First-principles data

HSE06 at r2SCAN's lattice predicts that Se on Si's site next to interstitial N in diamond cubic Si [Fd-3m] (charge +1, Cs symmetry) has an average distance between the defect N and its 3 neighbouring Si atoms in a supercell of 64 lattice sites sampled at a single k-point of 1.730 Å.